Calculated properties

Q: What does r2SCAN+rVV10 give for the band of the symmetric N-H stretch of hydrogen-bonded NH2 bonded to Si (one mode per cell) at the reacting site after the step N-H* + SiMe3(NMe2) → N-SiMe3* + HNMe2 on (10-10) face of beta-Si3N4 carrying 4.5 NH2 sites and 4.5 NH sites per nm² (A_cell = 1.3 nm²) (remark: such values missed their lab check in r2SCAN+rVV10; the product may have lower forms; rough for a hydrogen-bonded group)?
A: The Morse-corrected vibrational frequency is 3264 cm-1.

Task: estimate the PBEsol on rescaled r2SCAN geometries result for the Cl-O pair (Cl off-centre on a vacant Al site and interstitial O) in CuAl2 (space group I4/mcm) (θ phase structure, 96-site supercell) (remark: not checked against measurements; the lone Cl has another site of nearly the same energy; may include binding to the vacancy beside Cl).
Answer: E_b of the most stable configuration found (E_b > 0 for attraction) 0.388 eV

Q: What does hybrid DFT (HSE06) give for a N(O) center in tetragonal O4 Si1 Zr1 (space group I4_1/amd) (spin state with total moment 2 μB for defect charge +3 and 1 μB for defect charge +2, metastable form of the defect at charge +2) (remark: one charge is never the lowest (negative U); the same atoms are lower as another defect)?
A: The (2+/3+) triple donor level above the valence band is 1.69 eV and the (2+/3+) triple donor level below the conduction band is 4.77 eV.

Task: estimate the HISS result for N on S's site in zinc-blende ZnS (space group F-43m) (net spin 0 μB at charge +1 and 1 μB at charge 0) (remark: it has rearranged away from the named sites; this method missed its lab check).
Answer: (0/+) donor level above the valence band 0.24 eV and (0/+) donor level below the conduction band 3.68 eV

Task: estimate the binary-encounter-Bethe (BEB) theory on G0W0 levels//ωB97X-D3(BJ) result for gaseous Sn(NH2)4 (name: tetraamidotin) (remark: not checked against measurements).
Answer: electron collisional ionisation rate coefficient in a Maxwellian plasma with kT_e = 2 eV 4.9e-16 m³/s, electron collisional ionisation rate coefficient in a Maxwellian plasma with kT_e = 3 eV 3.7e-15 m³/s, electron collisional ionisation rate coefficient in a Maxwellian plasma with kT_e = 5 eV 2.2e-14 m³/s and electron collisional ionisation rate coefficient in a Maxwellian plasma with kT_e = 10 eV 1.1e-13 m³/s

Q: What does LAK on r2SCAN geometries give for an O atom (bonded to 1 Ga and 2 Zn at 1.85 to 1.97 Å) (the higher in coupling of 2 such) in amorphous In-Ga-Zn-O (In:Ga:Zn = 1:3:6) (quenched, defect-free, sample ID 6) (remark: such values missed their lab check; a learned potential made the glass)?
A: The ¹⁷O quadrupole coupling C_Q (eQV_zz/h) is 4.10 MHz.

Q: What does optB88-vdW//rev-vdW-DF2 give for the reaction Hf(NH2)F2* → Hf(HF)(NH)F* on Hf/N-terminated HfN(100) (remark: this method puts whole depositions too far uphill)?
A: The reaction energy relative to isolated adsorbed species, without coadsorbate interactions is 2.09 eV.

Q: What does DFT-LDA give for ZrSSe(S-Zr-Se)/PtSe2 in AbC AbC stacking, ZrSSe on top and its atoms listed from the bottom (stacking order: bottom → top, anions: uppercase, in-plane lattices: strained to match) (remark: not checked against measurements)?
A: The valence band edge referenced to the upper vacuum level is -5.767 eV and the E_C − E_vac,top is -5.484 eV.

Q: What does harmonic transition-state theory on r2SCAN+rVV10//rev-vdW-DF2 give for dissociation of adsorbed SiH2Cl2 into SiHCl2* and H* on Si-terminated TaSi2(10-12) bearing 3.9 N(CH3)2 per nm² (lateral cell area: 1.53 nm²) (remark: the same calculation in rev-vdW-DF2 missed its lab check on clean surfaces' barriers; an adsorbed state may be short-lived; it may split as it lands; the layer rearranges into a higher form than its reference, and a lower one may exist; getting through the layer probably has a higher barrier)?
A: The log₁₀ of the forward rate constant k_f (s⁻¹) at 200 °C is 9.5, the log₁₀ of the forward rate constant k_f (s⁻¹) at 300 °C is 9.8 and the log₁₀ of the forward rate constant k_f (s⁻¹) at 400 °C is 10.0.

Q: What does DFT (r2SCAN) give for an O atom (bonded to 3 In and 1 Ga; 3.64 Å from the defect) at an O vacancy holding one H (charge +1; as H on metal; the missing O was bonded to 3 In and 1 Ga; nearest metals Ga at 1.9 Å, In at 2.3 Å, In at 2.6 Å, In at 2.7 Å and Ga at 3.6 Å) in amorphous ternary oxide containing indium and gallium in a mole ratio of 1 to 1 (remark: not checked against measurements; a learned potential made the glass; without the cell's charged background, about 0.2 eV higher per unit of positive charge; with the core hole its sign may differ)?
A: The O 1s BE shift (initial state only) vs. mean O BE of the defect-free film is 0.13 eV and the initial-state oxygen 1s core-electron binding energy minus that of the same atom without the defect is 0.09 eV.

Q: What does hybrid DFT (HSE06) give for a Tc dopant on a Ga site in monoclinic Ga2O3 (charge +1, spin 3/2, on the Ga site with 6 O at a mean 2.00 Å, about Cs symmetry, nucleus: Tc with 6 O at 1.97 to 2.05 Å, part of the defect and with the most spin) (remark: transition-metal guests' couplings missed their lab check; the orbital term is left out, and may be large)?
A: The ⁹⁹Tc principal hyperfine coupling constant of smallest magnitude is -327 MHz, the middle-magnitude principal component of the technetium-99 hyperfine interaction is -337 MHz, the principal value of A(⁹⁹Tc) largest in magnitude is -343 MHz and the core-polarization correction to a_iso(⁹⁹Tc) is -79.6 MHz.

Task: estimate the PW6B95-D3(BJ)//ωB97X-D3(BJ) (ωB97X-V for some structures) result for the product complex of the gas-phase ligand exchange MoH2(O)Cl2 + AlH3 → MoH3(O)Cl + AlH2Cl (singlet) (remark: not checked against measurements).
Answer: relative enthalpy at 298 K (vs. separated reactants) -218.1 kJ mol⁻¹

Task: estimate the DD-PBE0 on HSE06 geometries result for a nearest-neighbor Zr(Hf)–Ta(Hf) pair in monoclinic HfO2 (charge 0, spin 1/2, about C1 symmetry, nucleus: Hf with 7 O at 2.04 to 2.26 Å, 3.29 Å from the atom with the most spin) (remark: hardly checked against measurements for such a metal; the isotropic part lacks core polarization).
Answer: A_iso(¹⁷⁷Hf) 7.33 MHz and dipolar ¹⁷⁷Hf hyperfine coupling constant T (A∥ = a_iso + 2T) 0.27 MHz

Task: estimate the DFT (r2SCAN) result for silicon (space group Fd-3m) with a substitutional zinc concentration of 1.5×10²¹ atoms/cm³ (3.12 at.%) (periodic charge-neutral doping, pristine r2SCAN lattice constants, SOC not included) (remark: not checked against measurements; the band is ill-defined at some k-points; the mass is rough, as the band is strongly mixed).
Answer: relative band velocity at E_F (doped/undoped, with the dopant-array band-folding correction) 0.94

Task: estimate the r2SCAN+rVV10 result for a single N adatom on Nb(100).
Answer: shortest interatomic distance to Nb at the equilibrium adsorption site (lowest in energy) 2.15 angstrom, vertical adatom height in the most favourable adsorption site, referenced to the clean surface's outermost atom 0.61 angstrom, Bader charge in the most favourable adsorption site -1.64 e and abs(μ_spin) on the adatom (Hirshfeld, lowest site) 0.00 μB

Q: What does r2SCAN with HSE06 band edges give for Au on Li's site in ferroelectric LiTaO3 (space group R3c) (with the pure elements as reservoirs) (remark: not checked against measurements)?
A: The formation energy (E_F = E_g/2) is 5.92 eV and the favored charge state for the Fermi level at the gap center is 0.00 e.

Q: What does DFT (r2SCAN) give for ZnSe (space group F-43m) (in tension along [111], other stresses relaxed)?
A: The minimum phonon frequency over q-points commensurate with a small supercell at a tensile strain of 12.5% (excluding acoustic modes at Γ, imaginary given as negative) is 1.61 THz.

Q: What does RPBE on r2SCAN geometries give for Pd migration by the vacancy mechanism in OsAl (space group Pm-3m) (on Os's site, paired with a vacancy of Os) (remark: not checked against measurements; an upper bound; activation energies built on it missed their lab check)?
A: The 3D migration barrier is 2.88 eV and the highest saddle-point energy for solute jumps, relative to the most stable solute–vacancy pair is 1.98 eV.

Task: estimate the rev-vdW-DF2//r2SCAN+rVV10 result for the reaction Rh(acac)3* → Rh(acac)3(g) at the added Rh atom (originally bonded to 3 Rh) on Rh(111) surface with an adatom (A = 1.55 nm² per surface cell) (remark: not checked against measurements; a state may be metastable; crowded by its periodic images; its electronic state is in doubt; r2SCAN+rVV10's magnetism here may be an artefact).
Answer: energy to desorb the etch product 3.03 eV

Q: What does hybrid DFT (HSE06) give for interstitial Mo in 4H-SiC (space group P63mc) (4H polytype, charge +3, spin 3/2, about C3v symmetry, nucleus: Mo with 6 C at 2.11 to 2.32 Å and 6 Si at 2.27 to 2.56 Å, part of the defect and with the most spin) (remark: the ground state is unsure)?
A: The net unpaired spin inside the atomic Voronoi polyhedron is 1.543 electrons, the local s-channel spin population (PAW-sphere projection) is 0.007 electrons, the site-projected net spin of p character (PAW sphere) is 0.001 electrons, the d contribution to the site's PAW-sphere spin magnetisation is 1.387 electrons and the N_f↑ − N_f↓ in the atom's PAW sphere is 0.003 electrons.

Task: estimate the PBEsol on HSE06 geometries result for a nearest-neighbor Hf(Si)–C(Si) pair in low quartz (SiO2) (charge +1, spin 1/2, about C1 symmetry, nucleus: Hf with 4 O at 1.89 to 2.04 Å, part of the defect, 2.94 Å from the atom with the most spin) (remark: the isotropic part lacks core polarization).
Answer: A_iso(¹⁷⁷Hf) -1.50 MHz and dipolar ¹⁷⁷Hf hyperfine coupling constant T (A∥ = a_iso + 2T) -0.13 MHz

Q: What does LAK on r2SCAN geometries give for a Ga atom (bonded to 5 O at 1.89 to 1.99 Å) in amorphous ternary oxide containing indium and gallium in a mole ratio of 1 to 2 (quenched, defect-free, sample ID 5) (remark: such values missed their lab check; a learned potential made the glass)?
A: The ⁷¹Ga NMR quadrupolar coupling parameter C_Q is -11.3 MHz.

Q: What does r2SCAN+rVV10 give for the band of the bend of OH bonded to Ga (one mode per cell) at the reacting site after the step O-SiH2(NHtBu)* + H2O → O-SiH2(OH)* + tBuNH2 (earlier: SiH2(NHtBu)2 binds at O-H and loses NHtBu as tBuNH2) on a-InGaZnO4 with 6.9 surface OH sites per nm² (A_cell = 1.2 nm²) (remark: not checked against measurements; one small patch, and a learned potential made the glass; the product may have lower forms)?
A: The I_IR per cell (E ⊥ surface) is 13 km/mol.

Q: What does transition-state theory on RPBE with PBEsol's prefactor give for a single Ni adatom at a close-packed step of V(110) (remark: the same calculation in r2SCAN+rVV10 missed its lab check on barriers; the adatom is metastable, as it's lower once it enters or rearranges the surface)?
A: The per-path rate constant for hopping along the foot of the step at 25 °C is 8.2e+06 s⁻¹, the per-path rate constant for hopping along the foot of the step at 100 °C is 1.1e+08 s⁻¹, the per-path rate constant for hopping along the foot of the step at 250 °C is 1.9e+09 s⁻¹ and the per-path rate constant for hopping along the foot of the step at 400 °C is 9.6e+09 s⁻¹.

Q: What does rev-vdW-DF2 give for subsurface interstitial F under the Mo/Si-terminated tetragonal MoSi2(110) surface (1.9 F atoms/nm², lowest-energy site 2.15–4.3 Å below the surface) (remark: metastable, as a structure with a displaced host atom lies over 1 eV lower)?
A: The maximum host-atom displacement is 0.94 angstrom and the energy cost of distorting the host lattice is 2.40 eV.

Q: What does transition-state theory with Eckart tunneling on ωB97M-V//ωB97X-D3(BJ) give for the gas-phase ligand exchange Ni(CH2CHCH2)Cp + SiCl4 → NiCpCl + SiCl3CH2CHCH2 (remark: not checked against measurements; needs a change of spin, so may be far slower; another path, which needs no crossing of spins, may set the rate)?
A: The log10 k_HPL (triplet pathway, T = 100 °C, k in cm³/molecule/s) is -30.3, the log10 k_HPL (triplet pathway, T = 200 °C, k in cm³/molecule/s) is -26.9, the log10 k_HPL (triplet pathway, T = 300 °C, k in cm³/molecule/s) is -24.7 and the log10 k_HPL (triplet pathway, T = 400 °C, k in cm³/molecule/s) is -23.1.

Task: estimate the HSE06 on r2SCAN geometries result for an O atom (bonded to 2 Ga; to 1 In and 2 Ga without the defect; 2.51 Å from the defect) at interstitial H (charge -1; as H on metal; nearest metals In at 1.7 Å, Ga at 2.3 Å, Ga at 2.7 Å, Ga at 2.9 Å and Ga at 3.0 Å) in amorphous ternary oxide containing indium and gallium in a mole ratio of 1 to 5 (remark: such values missed their lab check; a learned potential made the glass; usually not the lowest form at this charge; includes a lasting rearrangement of the glass).
Answer: ¹⁷O quadrupole coupling C_Q (eQV_zz/h) -6.37 MHz

Task: estimate the hybrid DFT (HSE06) result for a Ge(Hf) center in Hf1 O4 Zr1 (space group Pc) (total magnetic moment 0 μB for q = 0 and 1 μB for q = -1) (remark: one charge is never the lowest (negative U); one vibration describes it poorly; from an extrapolated curve; such values missed their lab check).
Answer: Huang–Rhys factor for lattice relaxation after the charge-state change 0 → -1, evaluated in charge state -1 57

Task: estimate the ωB97M-V//r2SCAN+rVV10 result for HBr adsorbed on hydroxylated α-Al2O3(0001), with 5.1 terminal OH and 5.1 bridging OH per nm² (coverage 0.73 per nm², intact) (remark: not checked against measurements; at best metastable, as a reacted form is lower in r2SCAN+rVV10).
Answer: adsorption energy, negative when adsorption is favourable -0.27 eV

Q: What does ωB97X-D3(BJ) give for the gas-phase abstraction V(N(CH3)2)4 + CH3 → V(CH3NCH2)(N(CH3)2)3 + CH4 (remark: a ground state's spin is unsure)?
A: The q_Hirshfeld(V) in product 1 is 0.36 e.

Q: What does PBEsol (partly with r2SCAN force constants) + T-matrix and Boltzmann transport give for a W(In) center in As1 In1 (defect conc. 1E20/cm3, q = +1, 2 unpaired e⁻, excl. free-carrier scattering) (remark: the same calculation in r2SCAN missed its lab check on dopants that give free carriers; the defect's scattering is probably a little low; leaves out scattering by the defect's spin or reorientation; the host's gap nearly or wholly closes in this functional)?
A: The 300 K lattice thermal conductivity with phonon MFPs boundary-limited to 20 nm is 2.57 W m⁻¹ K⁻¹, the 300 K lattice thermal conductivity with phonon MFPs boundary-limited to 100 nm is 5.03 W m⁻¹ K⁻¹ and the 300 K lattice thermal conductivity with phonon MFPs boundary-limited to 1000 nm is 9.33 W m⁻¹ K⁻¹.

Q: What does r2SCAN+rVV10 give for the band of the rock of CH3 bonded to three Mo (mixed with the Mo-C stretch of CH3 bonded to three Mo; the lower in wavenumber of 2 such; one mode per cell) at the reacting site after the step InMe3 → InMe2* + Me* on bare Mo(110) (1.1 nm² cell) (remark: such values missed their lab check in r2SCAN+rVV10; the product may have lower forms)?
A: The ω_harm is 436 cm-1.